DFT-PBEsol predicts that Al3YF12 [Im-3m] has an energy of mixing from YF3 and AlF3 in the Pm-3m structure of 56.08 meV/atom.